1. Cr4Fe (I4/m): r²SCAN+rVV10 mean density of states in a window of roughly ±0.2 eV centred on EF 0.794 states/eV per atom, electron spin polarization in an energy window around EF 33.02 %, maximum spin magnetic moment on a single atom 2.397 μ_B
2. Ti3CrN4 (R-3m, no. 166): PBEsol mean density of states in a window of roughly ±0.2 eV centred on EF 0.378 states/eV per atom, electron spin polarization in an energy window around EF -12.57 %, maximum spin magnetic moment on a single atom 2.113 μ_B
3. MoPd4Ag (Pmmm, no. 47): BEEF-vdW mean density of states in a window of roughly ±0.2 eV centred on EF 0.624 states/eV per atom
4. PuAsTe (P4/nmm, no. 129): r2SCAN mean density of states in a window of roughly ±0.2 eV centred on EF 0.851 states/eV per atom, electron spin polarization in an energy window around EF 74.44 %, maximum spin magnetic moment on a single atom 4.899 μ_B
5. Ba2Ru4As3P (Amm2, no. 38): LAK mean density of states in a window of roughly ±0.2 eV centred on EF 0.342 states/eV per atom
6. CaCu5-type YCo5, -2% uniaxial strain along [11-20]: AM05 mean density of states in a window of roughly ±0.2 eV centred on EF 1.578 states/eV per atom, electron spin polarization in an energy window around EF -73.39 %, maximum spin magnetic moment on a single atom 1.420 μ_B; vs experiment: unstrained YCo5 (CaCu5 type, P6/mmm): ordered moment = 1.74 μB (for Co, neutron diffraction)
7. RuCo4Al5 (Cmmm, no. 65): r2SCAN mean density of states in a window of roughly ±0.2 eV centred on EF 0.245 states/eV per atom
8. Ti2WC2 (P4/mbm, no. 127): rev-vdW-DF2 mean density of states in a window of roughly ±0.2 eV centred on EF 0.262 states/eV per atom
9. Pt2Au (Fd-3m), on the lattice of Pt2Cu: HSE06 mean density of states in a window of roughly ±0.2 eV centred on EF 0.336 states/eV per atom
10. La2HfRh4Ge3 (P-4m2, no. 115): r²SCAN-L mean density of states in a window of roughly ±0.2 eV centred on EF 0.520 states/eV per atom
11. rutile ruthenia: AM05 mean density of states in a window of roughly ±0.2 eV centred on EF 0.604 states/eV per atom
12. PdNiGe2 (P21/m), -2.4% uniaxial strain along [001]: TASK mean density of states in a window of roughly ±0.2 eV centred on EF 0.292 states/eV per atom
13. TaZn7 (Fm-3m, no. 225): WC mean density of states in a window of roughly ±0.2 eV centred on EF 0.286 states/eV per atom
14. LaRu2Si (Cmcm): r²SCAN+rVV10 mean density of states in a window of roughly ±0.2 eV centred on EF 0.566 states/eV per atom
15. GdPd2Si2 (I4/mmm, no. 139), -4.5% uniaxial strain along [001], other dimensions held: optPBE-vdW mean density of states in a window of roughly ±0.2 eV centred on EF 0.490 states/eV per atom, electron spin polarization in an energy window around EF -15.09 %, maximum spin magnetic moment on a single atom 6.776 μ_B, energy relative to the unstrained structure 24.27 meV per atom, uniaxial tensile stress (negative in compression) -10.13 GPa
16. GeSi5C2 (Pm): WC (remark: doubtful: the k-mesh, or the interpolation on it, may be too coarse) mean density of states in a window of roughly ±0.2 eV centred on EF 0.202 states/eV per atom
17. W2Mo2CrN5 (P3m1), +1.5% uniaxial strain along [0001]: r2SCAN mean density of states in a window of roughly ±0.2 eV centred on EF 0.662 states/eV per atom, energy relative to the unstrained structure 4.632 meV per atom, uniaxial tensile stress (negative in compression) 9.883 GPa
18. stannite-type Cu2CoGeSe4: SOGGA (remark: not the ground state) mean density of states in a window of roughly ±0.2 eV centred on EF 0.560 states/eV per atom, electron spin polarization in an energy window around EF -41.86 %, maximum spin magnetic moment on a single atom 1.729 μ_B
19. Sr3Ag4Si2 (C2/m): PBEsol mean density of states in a window of roughly ±0.2 eV centred on EF 0.489 states/eV per atom
20. Hf5Pt3 (P-4m2): HSE12s mean density of states in a window of roughly ±0.2 eV centred on EF 0.482 states/eV per atom
21. La4NiPt3Sn2 (Cm, no. 8), -1% biaxial strain in the (010) plane: PBEsol mean density of states in a window of roughly ±0.2 eV centred on EF 0.692 states/eV per atom, energy relative to the unstrained structure 1.790 meV per atom, average of the two in-plane principal stresses (tension taken as positive) -1.133 GPa
22. Ta2Co2Al (P4/mbm, no. 127): TASK mean density of states in a window of roughly ±0.2 eV centred on EF 0.552 states/eV per atom
23. disodium hexafluoroiridate (P-31m, no. 162): SOGGA mean density of states in a window of roughly ±0.2 eV centred on EF 0.832 states/eV per atom, electron spin polarization in an energy window around EF -97.93 %, maximum spin magnetic moment on a single atom 0.694 μ_B
24. FeIr4In3 (P4/mmm), +1.2% biaxial strain in the (001) plane: HSE06 mean density of states in a window of roughly ±0.2 eV centred on EF 0.280 states/eV per atom, electron spin polarization in an energy window around EF -24.46 %, maximum spin magnetic moment on a single atom 3.761 μ_B